Calculations on atomic Cl adsorbed on clean W(110) (coverage 0.88 per nm²) with vdW-DF2 yield a shortest bond from adsorbate Cl to surface W of 2.56 Å.

Calculations on the reaction Ru(dmbd)(CO)2* + H2 → RuH(CO)2(dmbd·H)* (and then RuC8H12O2 leaves to the gas) on a-TiO2 with 4.1 OH groups per nm² after chemisorption of Ru(DMBD)(CO)3 as Ru(DMBD)(CO)2* with loss of CO (1.46 nm² cell) with rev-vdW-DF2//r2SCAN+rVV10 (remark: not checked against measurements; a lower path may exist; one patch of a glass that a learned potential made; the saddle may be that of another motion) yield a barrier height measured from the adsorbed state of 0.82 eV and an apparent barrier (transition state vs. separated reactants) of 0.63 eV.

Calculations on the electron-induced fragmentation of gas-phase SrI into I⁺, a neutral strontium atom and 2 outgoing electrons with CCSD(T)//ωB97X-D3(BJ) (remark: not checked against measurements; the neutral has a lower form) yield a reaction threshold energy from thermochemistry at 0 K of 13.01 eV.

Calculations on an F atom (bonded to 2 Hf of the surface) of reacted XeF2 (split into Xe (with no bond to the surface) and 2 × F (on Hf)) on a-HfO2 functionalized with OH at 6.7 groups/nm² (coverage 0.84 per nm²) with PBEsol ΔSCF on r2SCAN+rVV10 geometries (remark: not checked against measurements; one small patch, and a learned potential made the glass; other products may be lower) yield a ΔBE(F 1s) vs. F bonded to Xe in XeF2(g) of -2.53 eV.

With B2GP-PLYP-D3(BJ)//ωB97X-D3(BJ), we obtain for the gas-phase ion-pair formation e⁻ + GeH3(OMe) → GeH3⁻ + OCH3⁺ (rearranged) + e⁻ (remark: not checked against measurements) a reaction threshold energy from thermochemistry at 0 K of 9.40 eV.

With r²SCAN, we obtain for interfacial B in the Ir(111)/bcc-Ta(110) coincidence-lattice supercell (most stable interstitial site, one solute atom per 0.77 nm², matched at 6:5 surface cells, rotated by 19.5°, Ta strained by 0.8% and -1.3%) (remark: not checked against measurements; an idealized interface, with no sites tried inside the Ta) a solute binding energy relative to an interstitial site in bulk Ir, negative if bound of -0.62 eV.

With HSE06 on r2SCAN geometries, we obtain for an O vacancy holding one H (charge 0; as H on metal; the missing O was bonded to 2 In and 2 Zn; nearest metals In at 1.9 Å, In at 2.2 Å, Zn at 2.3 Å, Zn at 2.5 Å and In at 3.5 Å) in amorphous multicomponent oxide with In, Ga and Zn cations in a mole ratio of 1:1:4 (remark: not checked against measurements; a learned potential made the glass; it may ionize in a larger cell; this form is never the stable one in HSE06) an rms width of the whole ESR spectrum from In, Ga and H hyperfine coupling of 280.6 mT, an RMS field spread σB of the whole In, Ga and H EPR hyperfine pattern about its center of gravity (largest single-nucleus contribution excluded) of 112.4 mT and a spin PR (fraction of the ~160-atom supercell) of 0.051.

With HSE06 on r2SCAN geometries, we obtain for a Ga atom (neighbours O at 1.83, 1.83 and 1.85 Å; nearest metal Zn at 3.03 Å; 1.85 Å from the defect) with the most spin in its sphere at an O vacancy (charge +1; the missing O was bonded to 1 In, 1 Ga and 1 Zn; nearest metals Ga at 1.9 Å, Zn at 2.3 Å, In at 2.5 Å, Zn at 3.2 Å and In at 3.4 Å) in amorphous InGaZnO4 (remark: not checked against measurements; a learned potential made the glass; it may ionize in a larger cell; this method's Ga and In couplings were 30 to 70% too small in two measured radicals; the isotropic part lacks core polarization; this form is never the stable one in HSE06) an isotropic component of the ⁶⁹Ga hyperfine coupling tensor of 1921 MHz, a smallest-magnitude principal component of the ⁶⁹Ga HFC tensor of 1857 MHz, a principal value of A(⁶⁹Ga) with the second-largest magnitude of 1857 MHz and a ⁶⁹Ga hyperfine principal value (largest in magnitude) of 2048 MHz.

With harmonic transition-state theory on RPBE//rev-vdW-DF2, we obtain for HCOO(ads) → HCO(ads) + O(ads) on the Ru(10-11) surface a log10(k1/s⁻¹), forward step, T = 200 °C of 1.1, a log10(k1/s⁻¹), forward step, T = 300 °C of 3.1, a log10(k1/s⁻¹), forward step, T = 400 °C of 4.5 and a base-10 logarithm of the per-site reverse rate constant in s⁻¹ at 300 °C and unit coverages of 0.6.

With r2SCAN+rVV10, we obtain for Zr(NEt2)4 adsorbed on bare Cu(111) (coverage 0.67 per nm², intact) (remark: this method missed its lab check) a binding energy to the surface (negative if bound) of -1.76 eV.

With RPBE//rev-vdW-DF2, we obtain for the elementary step CHCCH* + * → CHC* + CH* on Al-terminated RuAl(100) (remark: not checked against measurements) a reaction energy E_rxn, non-interacting separate adsorbates of 1.13 eV.

Calculations on the reaction Si-O + HCl → Si-Cl + H-O of one molecule with one Si-O bond in a-SiO2 (1 OH per 6 Si, Si36O75H6 supercell) (at one 1.64 Å bond picked as typical, with the attacked Si bonded to 4 O, and the leaving O to 2 Si at an angle of 132° to the bond) with r2SCAN+rVV10 (remark: not checked against measurements; the glass is a bond-switching model; includes a lasting rearrangement of the glass) yield a pre-reaction complex (PRC) formation energy from the free gas molecule and the empty glass host of -0.26 eV.